Calculated properties

Task: estimate the BEEF-vdW result for Na at the Zr position in trigonal Sc₃Zr₃MnAs₂ [P31m, trigonal] (on 1 of 9 sublattice sites).
Answer: DOS near EF (about ±0.4 eV) 0.986 states/eV per atom

Q: What does HSE give for Cl at the S position (next to 1 Mo and 2 W) in a sheet of ordered W₀.₅Mo₀.₅STe (on 1 of 12 sublattice sites) (remark: doubtful)?
A: The WF is 3.49 eV.

Task: estimate the MGGAC result for a sheet of trigonal Zr₃S₅Te [P31m, trigonal] (thickness of 3 layers).
Answer: IP 6.64 eV

Task: estimate the PBEsol+SOC result for Ag substituting for Ni in BaNiO3 [P63mc] (1 in 6).
Answer: cell spin magnetic moment 0.998 Bohr magnetons, maximum atom-resolved spin moment 0.286 Bohr magnetons and maximum on-site orbital magnetic moment (absolute value) 0.009 Bohr magnetons

Q: What does GGA-PBEsol give for orthorhombic Mn₆Co₅Pt [Immm, orthorhombic]?
A: The longitudinal wave speed cL in a polycrystal is 6.080 km/s, the transverse sound velocity vt of the polycrystalline aggregate is 3.311 km/s and the ΘD (elastic) is 484.3 K.

Q: What does r²SCAN give for the (11-20) surface of Ga3Al2PSb4 [R3m] (8.5 Å film)?
A: The nearest-neighbor distance averaged over all atoms is 2.555 angstrom, the separation of the film's two opposite outermost atomic planes is 7.213 angstrom and the shortest nearest-neighbor distance is 2.318 angstrom.

Q: What does GGA-PBEsol give for Br at the Se position (site 2 of 2) in trigonal Pb₃SSeTe [P3m1, trigonal] (on 1 of 6 sublattice sites)?
A: The computed largest energy gap near the Fermi level is 0.368 eV and the computed energy of the lowest unoccupied state relative to the highest occupied state is 0.000 eV.

Task: estimate the GGA-PBEsol result for Ga substituting for Sn (site 4 of 4) in SrMg2Sn4 [P-1] (1 in 16).
Answer: substitution energy E_sub -0.02 eV

Task: estimate the r²SCAN result for Bi substituting for Sn in SnGe2Si5 [P-42m] (1 in 4).
Answer: cell parameter a 5.650 angstrom, c 5.625 angstrom, mean dopant–neighbour distance over the 4 closest atoms 2.647 angstrom and change in average atomic volume 0.393 %

Q: What does HSE give for the orthorhombic Pb₃SeTe₂(100) surface [Pmmn, orthorhombic] (4.5 Å thick film)?
A: The computed minimum direct energy gap is 1.735 eV.

Q: What does GAM give for the hexagonal ordered LaNiAs₀.₅P₀.₅(112̄0) surface [P6̄m2, hexagonal] (8.1 Å thick film)?
A: The IP is 3.14 eV.

Q: What does HSE give for the monoclinic Hf₂Ta₂C₃(001) surface [C2/m, monoclinic] (5.3 Å thick film)?
A: The DOS near EF (about ±0.2 eV) is 0.329 states/eV per atom.

Task: estimate the rMS-RPBEl result for a neutral P vacancy in Al7P2As5 [Imm2] (28-atom cell).
Answer: cell spin magnetic moment 1.002 Bohr magnetons and maximum atom-resolved spin moment 0.068 Bohr magnetons

Task: estimate the r2SCAN+rVV10 result for a neutral Mo vacancy defect (site 1 of 2) in hexagonal Mo₃VTe₈ [P6̄m2, hexagonal] (36-atom host supercell, chemical potentials taken from the elemental phases).
Answer: formation enthalpy 3.87 eV

Task: estimate the r²SCAN result for Ga substituting for Zr in ZrSiO4 [I41/amd] (1 in 6) (remark: doubtful: the moment doesn't fit the electron count, so bands are partly filled on this k-mesh).
Answer: cell spin magnetic moment 0.776 Bohr magnetons and maximum atom-resolved spin moment 0.061 Bohr magnetons

Task: estimate the LDA result for ScPd4As2 [P42/mnm] (remark: doubtful: it includes the strain energy of another functional's geometry).
Answer: formation energy from the elements -0.59 eV/atom

Q: What does HSE give for Sr at the Ba position (10-fold site) in rhombohedral barium orthovanadate [R3̄m, rhombohedral] (16.7% Sr-doped)?
A: The cell parameter a is 5.777 angstrom, the c is 21.04 angstrom, the mean dopant–neighbour distance over the 10 closest atoms is 2.833 angstrom and the change in average atomic volume is -1.978 %.

Task: estimate the TM result for Br at the S position in orthorhombic LaAuSTe [Pbcm, orthorhombic] (on 1 of 8 sublattice sites) (remark: doubtful: it includes the strain energy of another functional's geometry).
Answer: substitution energy E_sub 0.59 eV

Q: What does HSE give for the monoclinic CaBiO₂Cl(001) surface [P2₁/m, monoclinic] (14.9 Å thick film)?
A: The computed minimum direct energy gap is 4.708 eV.

Q: What does PET-OMat-S (machine-learned potential) give for a neutral Pd-on-Hf antisite in HfTaPd6 [P63/mmc] (32-atom cell, from the pure elements)?
A: The formation enthalpy is 2.33 eV.

Q: What does r2SCAN+rVV10 give for O substituting for N in NH4At [P-43m] (1 in 8)?
A: The computed largest energy gap near the Fermi level is 2.357 eV and the computed energy of the lowest unoccupied state relative to the highest occupied state is 0.000 eV.

Task: estimate the TASK result for the tetragonal MgTl₂SiSe₄(100) surface [I4̄2m, tetragonal] (4.0 Å thick film).
Answer: IP 5.93 eV

Q: What does r2SCAN+SOC give for Ga at the Zn position (11-fold site) in orthorhombic Ir₂AuZn₄ [Cmmm, orthorhombic] (on 1 of 16 sublattice sites)?
A: The DOS near EF (about ±0.4 eV) is 0.281 states/eV per atom.

Task: estimate the r²SCAN result for orthorhombic Nb₂WRh₃Al₆ [Cmmm, orthorhombic].
Answer: bulk modulus B0 186 GPa